Formula; Case; Functional; Remark; Electron barrier (interface that the polarization points away from) [eV]; Electron barrier (interface that the polarization points toward) [eV]; Hole barrier (interface that the polarization points away from) [eV]; Hole barrier (interface that the polarization points toward) [eV]
a shorted capacitor of polar (Pca21) Hf0.5Zr0.5O2 (001) between Mo(110) electrodes; 8 cation planes thick, ordered alloy, bcc Mo strained to fit the film, abrupt single-domain model, polarization counted from cubic fluorite, with Ti in place of the metal of the electrode's first plane at its top interface, polarized away from the top interface; r2SCAN+rVV10; the same calculation in HSE06 missed its lab check; 1.06; 1.62; 3.56; 2.99
wurtzite Al0.67Sc0.33N(0001) film sandwiched between Ti-terminated TiN(111) electrodes under short-circuit conditions; 8 cation planes thick, ordered alloy with zigzag chains of the rarer cation, rock-salt TiN strained to fit the film, single domain, with Mg in place of all the outermost cations at its top interface, polarized toward the top interface; PBEsol on r2SCAN+rVV10 geometries; "the same calculation in HSE06 missed its lab check; the electrode is strained by up to 5.6%; an interface reacted"; 0.37; 0.92; 2.39; 1.84
a shorted capacitor of polar (Pca21) ZrO2 (111) between Ru(0001) electrodes; 6 cation planes thick, hcp Ru strained to fit the film, abrupt single-domain model, polarization counted from cubic fluorite, with 1/2 F added for each outermost cation at its top interface, polarized away from the top interface; r2SCAN+rVV10; the same calculation in HSE06 missed its lab check; 1.69; 1.91; 2.73; 2.52
wurtzite Al0.67Sc0.33N(0001) film sandwiched between two Mo(110) electrodes under short-circuit boundary conditions; 8 cation planes thick, ordered alloy with zigzag chains of the rarer cation, bcc Mo strained to fit the film, abrupt single-domain model, with 1/3 N added for each outermost cation at its top interface, polarized away from the top interface; HSE06 band edges on the r2SCAN+rVV10 line-up; "this method missed its lab check; an electrode reconstructed"; 1.52; 1.76; 2.72; 2.48